First-principles data

formula, space group, theory, remark, mixing energy relative to SrTiO3 and MgTiO3 in the Pm-3m structure [meV per atom]
Ti2MgSrO6, Fm-3m, LDA+U, doubtful: the cell and its end members may not have kept one structure, 5.106